{"compound": "aluminium nitride", "system": "magnesium-magnesium pair (Mg_{Al}–Mg_{Al}), q = -1, S = 1/2, approximate Cs symmetry", "method": "hybrid DFT (HSE06)", "net spin magnetization summed over all Al sites [electrons]": 0.00, "net spin magnetization summed over all Mg sites [electrons]": 0.03, "net spin magnetization summed over all N sites [electrons]": 0.97}